DFT results

Q: What does PBEsol+DMFT give for a (001)-oriented surface of vanadium aluminum selenide (V<sub>4</sub>AlSe<sub>8</sub>) (F-43m, no. 216) (5.0 Å film)?
A: The largest local d moment surviving at long times in the paramagnet is 1.803 Bohr magnetons and the highest instantaneous on-site magnetic moment of the d electrons is 2.343 Bohr magnetons.

Task: estimate the DFT-LDA result for PtSSe (Cm).
Answer: mean atomic volume 18.8 Å3/atom

Q: What does WC give for the (010) surface of CsAsH2 (Cm) (11.9 Å film) (remark: doubtful: it includes the strain energy of another functional's geometry)?
A: The E<sub>surf</sub> is 0.14 J m-2.

Task: estimate the r²SCAN result for a neutral S vacancy defect in CoCs<sub>2</sub>S<sub>2</sub>F (P-3m1, no. 164) (24-atom cell) (remark: doubtful).
Answer: total spin moment per cell 2 Bohr magnetons and largest local spin magnetic moment μ<sub>spin</sub> 0.770 Bohr magnetons

Q: What does GGA-PBEsol give for a (100)-oriented surface of strontium magnesium antimonide (Sr<sub>2</sub>MgSb<sub>2</sub>) (Cmc2<sub>1</sub>, no. 36) (4.7 Å film)?
A: The ionization energy is 3.74 eV.

Task: estimate the r²SCAN result for CaMgS2O8 (P-3m1) (remark: doubtful).
Answer: harmonic mean of the directional hole effective masses 2.603 m0

Q: What does rMS-RPBEl give for the Hf-Ru-Ni-Zn compound HfRuNiZn (Pmmm, no. 47)?
A: The density of states within about 0.4 eV of the Fermi energy is 0.252 states/eV per atom.

Task: estimate the r²SCAN result for the Nb-W-Ir compound Nb<sub>6</sub>WIr (Amm2, no. 38).
Answer: formation energy from the elements -0.23 eV per atom